Calculated properties

CoPt2PdSi4 in Pm was studied in PBEsol, where its mean distance between the cobalt site and the 10 closest atoms equals 2.539 Å.